formula  symmetry  case  functional  remark  result
aqueous process that converts H₂O₂ + Ga(OH)₂(NHGaF₂(H₂O))(H₂O) to GaF₂(OOH)(H₂O) + Ga(OH)₂(NH₂)(H₂O)  -  undissociated species, c = 1 mol/L, pure H2O as implicit solvent only  DLPNO-CCSD(T)/CBS//B3LYP-D4 plus ωB97M-V/SMD solvation  checked against only a few measurements  ΔG_rxn at 25 °C 10.0 kJ/mol
H adatom on F-precovered, Si-terminated NbSi₂(10-12) (7.8 F/nm²)  -  surface cell area 1.53 nm²  r2SCAN+rVV10//rev-vdW-DF2  the same calculation in rev-vdW-DF2 missed its lab check on clean surfaces; the surface itself rearranges; the layer has a lower arrangement that the search missed  energy of formation from H₂(g) -0.22 eV; adsorption energy difference from the bare surface (positive if weaker) 0.33 eV
the reaction SiH2I2* → SiHI2* + H* on Si-terminated Mo3Si(110) precovered with 5.9 I per nm²  -  1.35 nm² cell  rev-vdW-DF2  this method missed its lab check on clean surfaces' barriers; the layer rearranges into a higher form than its reference, and a lower one may exist  reaction barrier measured from the adsorbed reactant 0.95 eV; reverse activation barrier from the separately adsorbed products 0.38 eV
Ge-I  -  interstitial vanadium atom, at the measured lattice, charge +1, spin 2, about Td symmetry, nucleus: Ge with 4 Ge at 2.44 to 2.45 Å, 6.19 Å from the atom with the most spin, mean of 12 alike  HSE06  a mean over unlike nuclei or directions  spin density integrated over the atom's Voronoi cell 0.004 electrons; l = 1 component of the spin population in the atom's PAW sphere 0.001 electrons
β-Si3N4(0001) with 6.0 NH2 and 6.0 NH per nm²  -  band of the wag of H bonded to two B (mixed with the twist of BH2 bonded to B and N; wag of BH2 bonded to B and N; one mode per cell) at the reacting site after the step N-H* + B2H6 → N-B2H5* + H2, 1.5 nm² cell  r2SCAN+rVV10  not checked against measurements; the product may have lower forms  IR intensity per cell with the field normal to the surface 17 km/mol
(0001)-oriented AlN with three-quarters of a monolayer of fluorine atoms, referenced to the topmost aluminum layer  -  surface Al atom (bonded to F and 3 N; 1.7 Å below the adsorbate-free surface's top heavy atom) beside intact adsorbed NH3, adsorbed at a surface density of 1.00 × 10¹⁴ per cm²  r2SCAN ΔSCF on r2SCAN+rVV10 geometries  its lab check passed, but had no case like this; the slab has an unscreened polarization field; the slab's own field lowers the top's lines by roughly 0.55 eV against the substrate's; a bond of the surface opens  E_B(Al 2p3/2) − E_B(substrate Al 2p3/2) -0.21 eV; initial-state term of ΔE_B(Al 2p3/2) relative to the substrate line -0.62 eV
amorphous InGaZnO_x (In/Ga/Zn molar ratio 5/1/6)  -  Zn atom (bonded to 4 O at 1.88 to 2.06 Å), undefected host, quenched structure no. 5  HSE06 on r2SCAN geometries  such values missed their lab check; a learned potential made the glass  ⁶⁷Zn quadrupole coupling constant (C_Q) -27.2 MHz
wurtzite ZnO alloyed with Cd at 8.33% of the cation sites  -  (0001) epitaxial film, +1% biaxial strain, alloy modeled by one Zn₄₄Cd₄O₄₈ SQS  r2SCAN+rVV10  not checked against measurements  low-frequency dielectric constant for E ⊥ c, clamped cell 9.20; ε_∥(0) for E ∥ c at fixed strain 10.13
[WO₂F(OH)₃]³⁻(aq)  -  octahedral structure, 2S + 1 = 2  ωB97M-V/SMD//B3LYP-D4 with 12 explicit outer waters  -  total IAO charge on the outer water molecules -0.93 e
SiO₂  -  Si PKA, alpha-quartz phase, 4 bonds to oxygen, simulation cell of 180 atoms at 0 K, initial velocity roughly 3° from [10-10] and 50° from head-on to a bonded neighbour, O atom 4.0 Å forward along that line and 1.0 Å off it, one run with recoil energy 35.7 eV  r2SCAN molecular dynamics  -  t(E_pot,max) 31.3 fs; displacement of the primary knock-on atom from its lattice site at maximum potential energy 3.29 Å; closest approach between any two oxygen atoms in the cell 2.16 Å; minimum O–Si pair separation r_min attained in the simulation box 1.34 Å; closest approach between any two silicon atoms in the cell 1.84 Å
reaction MoCl₄(gas) + 4 SiH₃N(CH₃)₂(gas) ⟶ MoSi₂(solid) + 4 CH₃NCH₂(gas) + 2 SiCl₂(gas) + 8 H₂(gas)  -  -  CCSD(T) with measured sublimation enthalpies and rev-vdW-DF2's formation energy of the solid  -  reaction enthalpy at 298 K 2.80 eV
amorphous In-Ga-Zn oxide (In:Ga:Zn = 1:1:2)  -  In atom (neighbours O at 2.10, 2.11, 2.12, 2.14 and 2.36 Å; nearest metal Ga at 3.22 Å; 4.22 Å from the defect) at an O vacancy with one H 3.6 Å away (charge 0; as H on metal; the missing O was bonded to 1 In, 1 Ga and 2 Zn; the metals nearest to the vacant site are In at 2.0 Å, In at 2.0 Å, Zn at 2.1 Å, Ga at 2.6 Å and Zn at 3.3 Å)  r2SCAN  a learned potential made the glass; it may ionize in a larger cell; this form is never the stable one in HSE06  s contribution to the local spin moment in the PAW sphere 0.006 electrons; p contribution to the atom's net spin in its projector augmented-wave (PAW) sphere 0.002 electrons; d contribution to the atomic spin moment inside the PAW sphere 0.000 electrons
the aqueous cleavage of the Si-N bond of Si(OPO(OH)2)(OH)2-NHSiH3 (a cluster model of nitride in phosphoric acid) by F⁻ with NH4⁺  -  3 further explicit waters, etchant at 1 mol/L, its parts already together, associative path  ωB97M-V/SMD//B3LYP-D4  this method missed its lab check; a deeper minimum may come first, from which it would be higher; ωB97M-V's Si-N barriers are far below those from measured etch rates  gas-phase electronic component of the free-energy barrier at 25 °C 73.3 kJ/mol; ΔΔG‡_solv (continuum model, 25 °C) -50.5 kJ/mol; ΔZPE‡ at 25 °C 9.6 kJ/mol; thermal enthalpy contribution to the Gibbs free energy of activation at 25 °C -3.8 kJ/mol; entropic contribution (−TΔS‡) to the Gibbs free energy of activation at 25 °C 8.6 kJ/mol
3C-SiC  F-43m  interstitial N, net spin 1 μB at charge 0 and 0 μB at charge -1  HSE06  a lower electronic state was found; such values missed their lab check  relaxation energy in charge state 0, from the equilibrium geometry of charge state -1 0.80 eV; Huang–Rhys factor in charge state 0, starting from the geometry of charge state -1 20; effective vibrational energy ħΩ of the charge 0 state along the 0/-1 configuration coordinate 38 meV; relaxation energy in charge state -1, from the equilibrium geometry of charge state 0 1.03 eV; Huang–Rhys factor in charge state -1, starting from the geometry of charge state 0 17; effective vibrational energy ħΩ of the charge -1 state along the 0/-1 configuration coordinate 58 meV
TiO₂:Pb,F (rutile, 1 Pb_Ti + 2 F_O in 16 f.u.)  -  lowest-energy configuration found, zero stress, space group C2  r2SCAN+rVV10  not checked against measurements; the rutile cell can't hold a distortion that may lower it  effective coordination number of Pb 6; Δr_max(Pb) from the ideal site 0.07 Å; Δr_max(O) from the ideal site 0.39 Å; Δr_max(F) from the ideal site 0.13 Å
wurtzite ZnO alloyed with Co at 16.7% of the cation sites  -  no applied stress, one quasirandom Zn₄₀Co₈O₄₈ supercell, lowest-energy route found for polarity inversion of 48 f.u., path unconstrained  r2SCAN+rVV10  not checked against measurements; a structure has almost no gap, so the k-mesh may be too coarse  switching barrier E_b 67.3 meV per formula unit
monoclinic ZrO₂  -  carbon–silicon defect pair (CO–SiZr), charge -1, spin 1/2, on the O site with 4 Zr at a mean 2.21 Å, about C1 symmetry, nucleus: O with 3 Zr at 2.07 to 2.13 Å, 2.58 Å from the atom with the most spin  HSE06  this charge is never the stable one  ¹⁷O HFC principal value A_ii (lowest in magnitude) -15.6 MHz; oxygen-17 hyperfine interaction tensor eigenvalue with the middle absolute value -15.9 MHz; ¹⁷O A-tensor eigenvalue of largest magnitude -50.1 MHz; core-polarisation term of the isotropic ¹⁷O HFCC 9.24 MHz
RuSi  Pm-3m, No. 221  vacancy-assisted gold migration, on the Ru sublattice, in a pair with one Ru vacancy  RPBE on r2SCAN geometries  the same calculation in r2SCAN missed its lab check; may not be converged with the cell's size; an upper bound  activation energy of diffusion at a fixed vacancy concentration 3.07 eV
a-MgAl₂O₄  -  reaction Mg-O + HF → Mg-F + H-O of one molecule with one Mg-O bond, single 1.96 Å bond chosen for low E_TS, 5 O around the attacked Mg, 2 Al and 1 Mg around the leaving O, whose other bonds make 109° and 133° with this one  r2SCAN on r2SCAN+rVV10 geometries  barely checked against measurements; a learned potential made the glass; other bonds change too; probably about 0.2 eV too low, to judge by coupled cluster on molecules; the search is unsure in glasses with a metal; includes the molecule's move from another atom, where it may react more easily; the attacked bond doesn't fully break  reaction barrier measured from the molecule's most stable state beside the bond 0.26 eV
Nb_2 cluster on the clean Ti-terminated TiN(111) surface  -  lowest-lying isomer found, unreacted with the support  PBEsol  the same calculation in r2SCAN+rVV10 missed its lab check; includes a change of the slab's own moment; the program warned about an electronic state; the slab's magnetism may be an artefact  energy per atom to break the cluster up completely into isolated adatoms on the surface 0.80 eV; reaction energy for cluster(N) → cluster(N−1) + isolated adatom, all adsorbed 1.59 eV; E/atom above the bulk metal 1.00 eV; average energy per atom needed to remove all atoms of the cluster from the surface to vacuum as free atoms 6.71 eV
amorphous ternary oxide containing indium and zinc in a mole ratio of 1 to 1  -  O atom (bonded to 2 In and 2 Zn; 3.86 Å from the defect) at an O vacancy holding two H (charge 0; as two H on metals; the missing O was bonded to 3 In and 1 Zn; nearest metals Zn at 1.9 Å, In at 2.1 Å, In at 2.2 Å, In at 2.8 Å and In at 3.0 Å)  LAK on r2SCAN geometries  such values missed their lab check; a learned potential made the glass  C_Q (e²qQ/h) of ¹⁷O 4.43 MHz
gaseous WF5(NiPr2)  -  name: (diisopropylamido)pentafluorotungsten  G0W0@ωB97X-D3(BJ)//ωB97X-D3(BJ)  not checked against measurements  binding energy of occupied level 1 counted down from the HOMO, degenerate levels counted once 10.1 eV; binding energy of occupied level 2 counted down from the HOMO, degenerate levels counted once 12.0 eV; binding energy of occupied level 3 counted down from the HOMO, degenerate levels counted once 12.6 eV; binding energy of occupied level 4 counted down from the HOMO, degenerate levels counted once 12.9 eV; binding energy of occupied level 5 counted down from the HOMO, degenerate levels counted once 13.5 eV; binding energy of occupied level 6 counted down from the HOMO, degenerate levels counted once 13.8 eV
rutile GeO₂  -  platinum atom occupying a germanium lattice site (PtGe), μ_tot(q = +1) = 1 μB, μ_tot(q = 0) = 0 μB  HISS  such barriers missed their lab check, and real ones can be far lower  classical thermal barrier for hole capture from the 1D configuration-coordinate model, starting charge state 0 0.00 eV; nonradiative hole capture barrier in the Marcus approximation, charge state 0 before capture 0.00 eV
BeTe  F-43m, No. 216  (111) intrinsic stacking fault  r2SCAN  -  fault energy per unit area 27.6 mJ/m²; unrelaxed fault energy 29.6 mJ/m²